First-principles data

With r²SCAN+rVV10, we obtain for CoMnSe2 (Cm) a formation enthalpy of -0.54 eV per atom.